According to rev-vdW-DF2, an iodine dopant on a selenium site (I_Se) (site 2 of 3) in Pt₂Se₃Te (#156) (3.7% I) has a density of states within about 0.4 eV of the Fermi level of 0.370 states/eV per atom. At the vdW-DF-C09 level, an arsenic dopant on a sulfur site (As_S) (next to 1 Mo and 2 W) in WMo₂VS₈ (#25) (12.5% As) (remark: doubtful) shows a density of states within about 0.4 eV of the Fermi level of 0.463 states/eV per atom. At the GGA-PBEsol level, Sr₄Ti₂TaNbO₁₂ (#139) shows a density of states within about 0.4 eV of the Fermi level of 0.203 states/eV per atom. According to r²SCAN+rVV10, W₂RuIrO₈ (#35) (remark: doubtful) has a density of states within about 0.4 eV of the Fermi level of 0.348 states/eV per atom. According to GGA-PBE, a cadmium dopant on a gallium site (Cd_Ga) in B2 NiGa (1 in 16) has a density of states within about 0.4 eV of the Fermi level of 0.477 states/eV per atom. According to r²SCAN, a cadmium dopant on a magnesium site (Cd_Mg) in half-Heusler MgCuSn (1 in 8) has a density of states within about 0.4 eV of the Fermi level of 0.310 states/eV per atom. According to r²SCAN, WSiC₂ (#156) has a density of states within about 0.4 eV of the Fermi level of 0.336 states/eV per atom. At the GGA-PBEsol level, RbCd₄As₃ (#12) (remark: doubtful) shows a density of states within about 0.4 eV of the Fermi level of 0.086 states/eV per atom. According to r²SCAN, Zr₂N (#136) has a density of states within about 0.4 eV of the Fermi level of 0.456 states/eV per atom. At the r²SCAN+rVV10 level, Ta3Nb2C5 (C2/m) shows a density of states within about 0.4 eV of the Fermi level of 0.316 states/eV per atom. According to rSCAN, HfTiN₂ (#156) has a density of states within about 0.4 eV of the Fermi level of 0.357 states/eV per atom. At the LDA level, Ga substituting for Al in Ta3AlC2 (P63/mmc) (1 in 8) shows a density of states within about 0.4 eV of the Fermi level of 0.200 states/eV per atom. At the GGA-PBE level, the (10-10) surface of WN (P63mc) (5.0 Å film) (remark: doubtful) shows a density of states within about 0.4 eV of the Fermi level of 0.792 states/eV per atom. According to GGA-PBE, Ag substituting for Sn (site 2 of 2) in a sheet of CdSn3O4 (16.7% Ag) has a density of states within about 0.4 eV of the Fermi level of 0.274 states/eV per atom. At the GFN1-xTB (tight binding) level, a neutral Si vacancy (next to 2 C) in Ge3Si2C (Cm) (36-atom cell) shows a density of states within about 0.4 eV of the Fermi level of 0.235 states/eV per atom. At the GGA-PBEsol level, bct Sn (#139) shows a density of states within about 0.4 eV of the Fermi level of 0.524 states/eV per atom.